{"compound": "Pd5Au4Zn", "space_group": "P4/mmm", "method": "DFT-r2SCAN", "shear modulus [GPa]": 38.5, "Young's modulus [GPa]": 107, "Poisson ratio": 0.39, "density [g/cm³]": 14.6, "hydrostatic bulk modulus [GPa]": 166, "universal anisotropy index": 3.5}
{"compound": "Cs2AlF5", "space_group": "Pmn21", "method": "DFT-r2SCAN", "shear modulus [GPa]": 10.5, "Young's modulus [GPa]": 27.6, "Poisson ratio": 0.31, "density [g/cm³]": 4.19, "hydrostatic bulk modulus [GPa]": 24.7, "universal anisotropy index": 0.13}